clean Ge(001)-(2×1) surface, reaction In (adatom) + Ge (top layer) → In (top layer) + Ge (adatom) (incorporation of an adatom), slab model with a 2.56 nm² lateral cell; rev-vdW-DF2//r²SCAN+rVV10 (remark: not checked against measurements); incorporation energy, with negative values meaning that incorporation is favored: 0.35 eV
polar orthorhombic (space group No. 29) ZrO₂ co-substituted with Y (6.25% of cation sites) and Gd (6.25% of cation sites) plus compensating O-site vacancies (3.12% of O sites), no applied stress, one SQS realization with cell contents Zr₂₈Y₂Gd₂O₆₂; r²SCAN+rVV10 (remark: a more distorted form of the stress-free polar phase is lower); effective coordination number of Y: 6.8; d_mean(Y), bond length: 2.294 angstrom; effective coordination number of Zr: 6.5; d_mean(Zr), bond length: 2.137 angstrom; effective coordination number of Gd: 6.9; d_mean(Gd), bond length: 2.333 angstrom
substitutional Al on the N site in the TiN(001)/m-ZrO₂(010)/TiN(001) MIM stack, O-rich by 5.5 per nm², distance 2.0 Å to the electrode's outermost atomic plane, interface 1, bonds to 5 Ti, 9.2×10¹³ cm⁻²; LAK (remark: one site in one model; the defect moves or rebonds away from this site; includes another atom's leaving its site; only its sign was checked against measurements); electron barrier shift (positive for an increase in effective work function): -0.38 eV
a 3-atom Pt cluster on Ag(111), unreacted with the surface; RPBE (remark: the same calculation in r2SCAN+rVV10 missed its lab check); energy of the heaped or upright form less the flat-lying form: 0.96 eV
reaction of H₂O₂ with Si(OH)₃(NHSiH₃) in water to give SiH₃(NH₂) and Si(OH)₃(OOH), pure water as a continuum only, non-dissociated solutes at 1 mol/L; DLPNO-CCSD(T)/CBS//B3LYP-D4 plus ωB97M-V/SMD solvation (remark: checked against only a few measurements); Gibbs free energy of reaction at 25 °C: -13.6 kJ mol⁻¹
bare α-Al2O3(0001), surface Al atom (bonded to 3 O, and to Cl of the adsorbate; 0.3 Å above the adsorbate-free surface's top heavy atom) beside intact adsorbed SiMe3Cl, coverage 0.73 per nm²; r²SCAN on r²SCAN+rVV10 geometries (remark: at best metastable, as a reacted form is lower); ground-state q_Bader(Al): 2.46 e; Q_Bader of Al (final state, incl. core-hole charge): 2.89 e
NH₂NH on Rh(211); optB88-vdW//rev-vdW-DF2 (remark: the same calculation in rev-vdW-DF2 missed its lab check); energy of formation from NH₃(g) and H₂(g): 0.32 eV
scandium trialuminide (space group #221), C atoms randomly occupying interstitial sites, N_defects/N_sites = 5.8/100, static ions, directional average; PBEsol + Kubo-Greenwood (remark: not checked against measurements); ρ0: 70.9 uOhm cm; residual resistivity per unit defect concentration: 12 μΩ cm per % of sites
amorphous InGaZnO₄ with 6.9 OH groups/nm², O atom (in HOZn; bonded to H and Zn, and to Zn of the surface) of the adsorbed product of the step O-ZnEt* + H2O → O-Zn(OH)* + C2H6 (earlier: ZnEt2 binds at O-H and loses Et as C2H6), adsorbed at an areal density of 0.86/nm²; PBEsol ΔSCF on r²SCAN+rVV10 geometries (remark: not checked against measurements; one small patch, and a learned potential made the glass; the surface is metastable, as it has a lower form; the product may have lower forms); O 1s core-level shift with respect to O bound to 2 H atoms in gaseous H₂O: -3.17 eV
reaction CI₃(g) → CI₂(g) + I(g); B2GP-PLYP-D3(BJ)//ωB97X-D3(BJ) (remark: not checked against measurements); BDE at 0 K: 1.99 eV
elementary step SiClF₂* + * → SiF₂* + Cl* on TaSi₂(10-12) with Si termination; rev-vdW-DF2; Si–Cl distance in the transition state, breaking bond: 2.52 angstrom; ν_imag of the transition state (magnitude, slab frozen): 84 1/cm; net Bader charge of the adsorbate at the transition state: -0.67 e; ZPE correction to the forward barrier: -0.02 eV
one Zn atom on a perfect, vacancy-free 1H-MoS₂ ML sheet (freestanding); rev-vdW-DF2 on r²SCAN+rVV10 geometries (remark: not checked against measurements); through-sheet diffusion barrier from where the atom lands: 5.67 eV
SiClI3 adsorbed on Si-terminated Mo3Si(110); optB88-vdW//rev-vdW-DF2 (remark: the same calculation in rev-vdW-DF2 missed its lab check; some starts fell apart, so it may be short-lived); adsorption energy, with more negative values meaning stronger binding: -2.43 eV; E_form using HCl, SiH₄, HI and H₂ gases as references: -5.27 eV
beta-silicon nitride, B(Si)–C(N), charge +1, C1 symmetry, local vibrational mode: the highest of 3; RPBE at r²SCAN's lattice (remark: may lie within the host's longitudinal optical band); harmonic vibrational frequency: 1161 1/cm
the reaction CH3CH2C(O)CHCHCHCH* + O* → CH3CH2C(O)CHCHCCH* + OH* on Mo(110); RPBE//rev-vdW-DF2 (remark: not checked against measurements); reaction energy with each species adsorbed separately: 0.44 eV
MoCl3 (space group C2/c); r²SCAN+rVV10//rev-vdW-DF2 (remark: not checked against measurements; open d shells are described poorly without a U); heat of formation at 298 K from solid molybdenum and Cl₂ gas at 1 bar, with harmonic phonons: -1.239 eV/atom
the reaction PtF5* → PtF4* + F* on Si-terminated PtSi(011) (axes b < a < c); optB88-vdW//rev-vdW-DF2 (remark: the same calculation in rev-vdW-DF2 missed its lab check; the path may rise further; only an estimate, as no saddle converged; further bonds break past the saddle; the top lies below the separated reactants or products); energy barrier for the surface reaction from the adsorbed initial state: -0.03 eV
Zr + I system (two neutral atoms in free space), lowest-energy state found, zero impact parameter, as a function of c.m. collision energy; scalar-relativistic PBE0 (remark: not checked against measurements); minimum approach distance at an energy of 1000 eV: 0.706 angstrom; minimum approach distance at an energy of 3000 eV: 0.502 angstrom
gas-phase oxygen atom transfer (OAT) reaction of MoO₂Cl₂ with CO forming MoOCl₂ and CO₂; PBE0-D3(BJ)//ωB97X-D3(BJ) (remark: the same calculation in ωB97M-V missed its lab check on transition metals' reaction enthalpies); ΔHr(T = 298 K): 15.0 kJ mol⁻¹
amorphous oxide with a metal composition of In:Ga:Zn = 5:1:6, In atom (bonded to 4 O and 1 H; to 5 O without the defect; 1.95 Å from the defect) at an O vacancy holding one H (charge +1; as H on metal; the missing O was bonded to 2 In and 2 Zn; nearest metals Zn at 2.2 Å, In at 2.2 Å, Zn at 2.6 Å, Zn at 2.6 Å and In at 2.7 Å); LAK on r²SCAN geometries (remark: such values missed their lab check, which had only other elements; a learned potential made the glass); ¹¹⁵In NQCC (C_Q): 265 MHz
vacuum-separated HfO₂ (010) slab containing 6 cation planes and constructed from the non-centrosymmetric orthorhombic structure (space group Pca2_1), unpassivated film, in-plane lattice biaxially strained by +1.5%, c is the polar axis; HSE06 on r²SCAN+rVV10 geometries (remark: not checked against measurements; it may have no barrier to the lower form; only metastable; the k-mesh can miss a band edge); mean IE of the two faces: 8.15 eV; electron affinity χ (two-surface average): 2.86 eV; calculated energy band gap (counting any surface states): 5.29 eV
monoclinic arsenic selenide, Sn(As) defect, 4e site, 3-fold Se coordination, ⟨d⟩ = 2.42 Å; HSE06 (remark: not checked against measurements); most positive stable charge: 1 e; lower limit of the stable charge states: -1 e
Sn on In's site with added H near the interface of amorphous Al2O3 on amorphous In3GaZn2O8, 6.6 Å into the amorphous In3GaZn2O8 from interface 1; HSE06 (remark: one site in one model; not checked against measurements); passivation reaction energy referenced to H₂ molecules, with the Fermi level at mid-gap of amorphous In₃GaZn₂O₈ (negative = exothermic): -1.76 eV
polar orthorhombic ZrO₂ (Pca2₁) with N on 6.25% of anion sites, charge-compensated by vacancies on 3.12% of O sites, Zr₃₂O₅₈N₄ periodic cell, no epitaxial constraint, relaxed lattice; LDA (remark: the polar phase is strongly distorted; a more distorted form of the stress-free polar phase is lower); orientationally averaged static dielectric constant, clamped cell: 28.6; static k value along the long a-axis at fixed strain: 22.4; strain-clamped static dielectric constant εbb: 29.9; static relative permittivity εr along the polar c-axis at constant strain: 33.4